DFT results

Crystal  Space group  Theory  Remark  Mixing energy relative to K3GaH6 and Na3GaH6 in the Fm-3m structure [meV per atom]
KNa2GaH6  Fm-3m  DFT-r2SCAN  doubtful: the cell and its end members may not have kept one structure  124.5